Ni₅PdIn₉ (space group P31m, No. 157) by AM05 => calculated E_g 0.00 eV
FeCo₃Pt (space group P2₁/m, No. 11), (001) biaxial strain, ε = -0.75% by DFT-PBEsol => calculated E_g 0.00 eV
CsPdO₆Br (space group P312, No. 149) by DD-r2SCANH => calculated E_g 3.65 eV
ZrW₂ (space group P6₃/mmc, No. 194) by DFT-HSE06 => calculated E_g 0.00 eV [measured: ZrW2 (Fd-3m): band gap = 0 eV (a metal, no gap)]
CH2Br2 (space group C2/c) by DFT (LDA) => calculated E_g 3.91 eV
Sr2BiSbO6 (space group R-3), at 8 GPa by N12-SX => calculated E_g 3.67 eV
ReSTe (space group F-43m, No. 216), (111) biaxial strain, ε = +2% by revM06 (remark: doubtful: the step to a band edge, which was taken from another method's bands, may not hold here) => calculated E_g 1.53 eV
VO₂ (space group I4₁/amd, No. 141) by DFT-HSE06 (remark: doubtful) => calculated E_g 1.71 eV [measured: VO2 (monoclinic, P21/c): band gap = 0.7 eV (low-temperature semiconducting phase)]
Ba4P2S (space group Fd-3m) by PBE0 => calculated E_g 2.46 eV
Ir₂CdGa (space group Fm-3m, No. 225) by DFT-HSE06 => calculated E_g 0.00 eV
Nb₁₀Pb₇ (space group P-31m, No. 162), (0001) biaxial strain, ε = -0.8% by r2SCAN-L => calculated E_g 0.00 eV
InSb (space group C2/m, No. 12) by DFT-HSE06 => calculated E_g 0.00 eV [measured: InSb (F-43m): band gap = 0.17 eV (298 K)]
LaIn₂ (space group P6/mmm, No. 191), at the lattice parameters of GdIn₂ by r2SCAN+SOC => calculated E_g 0.00 eV
Au₆Si (space group P4/mmm, No. 123) by DFT-HSE06 => calculated E_g 0.00 eV
Ge₂SeTe (space group Pmn2₁, No. 31) by HSEsol => calculated E_g 0.76 eV
HfWCSi (space group R3m, No. 160) by LAK => calculated E_g 0.00 eV